Lu<sub>6</sub>TeO<sub>12</sub> [R-3] | HSE06+D3 | computed energy gap 4.65 eV
HfTaSi [I4/mmm], (001) surface, 7.2 Å film | HSE06 hybrid DFT | computed energy gap 0.00 eV
RhCo2NiAg2 [P1] | HSE06 hybrid DFT | computed energy gap 0.00 eV
dihafnium nitride [Pnnm], (001) facet, 6.4 Å thick film | HISS+SOC | computed energy gap 0.00 eV
Au<sub>4</sub>Ag<sub>5</sub>In [C2/m], (100) facet, 21.7 Å thick film | HSE06 hybrid DFT | computed energy gap 0.00 eV
K<sub>4</sub>AgCl<sub>5</sub> [I4], (100) facet, 4.8 Å thick film | N12-SX | computed energy gap 4.03 eV
CsCl-type zirconium cobalt, (110) facet, 11.1 Å thick film | MVS (remark: not the ground state) | computed energy gap 0.00 eV
W5Mo4 [C2/m] | HISS | computed energy gap 0.00 eV
triclinic CaGe<sub>2</sub>O<sub>5</sub> | HSE06 hybrid DFT | computed energy gap 4.56 eV
Al<sub>4</sub>SiN<sub>2</sub>S [Fmm2] | HSE12s | computed energy gap 0.00 eV
Hf<sub>4</sub>AuSnN<sub>2</sub> [P-6m2], (11-20) facet, 6.5 Å thick film | DFT (PBEsol) | computed energy gap 0.00 eV
Li<sub>2</sub>BaSiTe<sub>4</sub> [I-42m], (100) facet, 15.0 Å thick film | HSE06 hybrid DFT | computed energy gap 1.80 eV
RhPt<sub>2</sub>Zn [I4/mmm], (100) facet, 7.7 Å thick film | HSEsol | computed energy gap 0.00 eV
CaPtCuGa<sub>2</sub> [P4/nmm] | HSE06 hybrid DFT | computed energy gap 0.00 eV
WReS4 [P-1] | r2SCAN+D3(BJ) (remark: doubtful: the gap is so narrow that the bands may be crossed or inverted) | computed energy gap 0.07 eV
Rh<sub>3</sub>Cu [R-3m] | vdW-DF-C09 | computed energy gap 0.00 eV